Computed values

compound, space group, system, theory, result, measured
YScO3, P3m1, -, DFT (PBE), calculated energy band gap 3.65 eV, "YScO3 (phase not stated): band gap 5.8 eV (film, co-sputtered on Ge)"
GeSi9C2, Cm, +1.5% biaxial strain in the (010) plane, PET-OMAD-S (machine-learned potential), V/N 16.8 Å^3/atom, -